Calculated properties

- Al2CoNi (P4/mmm): EAM (force field) (remark: without LO-TO splitting) ω_max(Γ) 363 cm^-1
- GaInN2 (P3m1), under uniaxial strain of +2.4% in the [0001] direction: PBEsol (remark: without LO-TO splitting) ω_max(Γ) 627 cm^-1